First-principles data

When HfTa3Cr2C6 (space group C2) (spins alternating (001) planes) is calculated with DFT-r2SCAN (remark: doubtful: it includes the strain energy of another functional's geometry), the energy difference ΔE relative to the ferromagnetically initialised solution is 55.12 meV per Cr atom.
When K₃CrF₇ (space group P4/mbm) (no spin) is calculated with DFT-PBEsol (remark: doubtful: it includes the strain energy of another functional's geometry), the energy difference ΔE relative to the ferromagnetically initialised solution is 958.5 meV per Cr atom.
We ran optB88-vdW on CrPS₄ (space group C2/m) (no spin) and found that its energy difference ΔE relative to the ferromagnetically initialised solution is 541.1 meV per Cr atom.
We ran DFT-PBEsol on Cr₂CN (space group R3̄m) (no spin) (remark: doubtful: it includes the strain energy of another functional's geometry) and found that its energy difference ΔE relative to the ferromagnetically initialised solution is 75.57 meV per Cr atom.
We ran DFT-PBE on Hf₂NbCr₂C₅ (space group R3m) (no spin) (remark: doubtful) and found that its energy difference ΔE relative to the ferromagnetically initialised solution is 111.2 meV per Cr atom.
We ran SCAN on NiAs-type CrSb (spins alternating (0001) planes) (remark: doubtful: it includes the strain energy of another functional's geometry) and found that its energy difference ΔE relative to the ferromagnetically initialised solution is -120.2 meV per Cr atom.
When MgCr₄O₈ (space group F4̄3m) (no spin) is calculated with revPBE (remark: doubtful: it includes the strain energy of another functional's geometry), the energy difference ΔE relative to the ferromagnetically initialised solution is 602.6 meV per Cr atom.
When spinel CdCr₂S₄ (spins alternating (001) planes) is calculated with DFT-PBEsol (remark: doubtful: it includes the strain energy of another functional's geometry), the energy difference ΔE relative to the ferromagnetically initialised solution is 46.23 meV per Cr atom.
We ran WC on CrTaN₂ (space group P4/mmm) (spins alternating (100) planes) (remark: doubtful: it includes the strain energy of another functional's geometry) and found that its energy difference ΔE relative to the ferromagnetically initialised solution is 99.08 meV per Cr atom.
We ran PBEsol+U on KCrS₂ (space group R3̄m) (no spin) (remark: doubtful: it includes the strain energy of another functional's geometry) and found that its energy difference ΔE relative to the ferromagnetically initialised solution is 3751 meV per Cr atom.
We ran WC on YCrGe3 (space group P63/mmc) (no spin) (remark: doubtful: it includes the strain energy of another functional's geometry) and found that its energy difference ΔE relative to the ferromagnetically initialised solution is 143.5 meV per Cr atom.
When CrTe2 (space group Pa-3) (no spin) is calculated with LAK, the energy difference ΔE relative to the ferromagnetically initialised solution is 1928 meV per Cr atom.
When AgCrS₂ (space group R3m) (spins alternating (10-11) planes) is calculated with DFT-PBE (remark: doubtful: it includes the strain energy of another functional's geometry), the energy difference ΔE relative to the ferromagnetically initialised solution is 23.42 meV per Cr atom.
We ran DFT-PBE on CrO₂ (space group Pnma) (no spin) (remark: doubtful: it includes the strain energy of another functional's geometry) and found that its energy difference ΔE relative to the ferromagnetically initialised solution is 521.6 meV per Cr atom.
We ran WC on AgCrSe₂ (space group R3m) (spins alternating (10-11) planes) (remark: doubtful: it includes the strain energy of another functional's geometry) and found that its energy difference ΔE relative to the ferromagnetically initialised solution is 23.78 meV per Cr atom.
When CaCrCl₅ (space group C2/c) (no spin) is calculated with DFT-PBEsol, the energy difference ΔE relative to the ferromagnetically initialised solution is 1542 meV per Cr atom.